DFT results

Q: What does DFT-r2SCAN give for AuSO4 in I-4?
A: The ρ is 6.060 g/cc, the nearest-neighbor distance averaged over all atoms is 1.600 Å, the a is 6.003 Å and the average of the 4 shortest interatomic distances from the Au site is 2.171 Å.

Q: What does DFT-PBEsol give for Ca2ClN2 in C2/c, monoclinic?
A: The ρ is 2.908 g/cc, the nearest-neighbor distance averaged over all atoms is 1.973 Å, the a is 13.81 Å, the unit cell dimension b is 3.818 Å, the c is 6.399 Å and the β (conventional cell) is 103.4 °.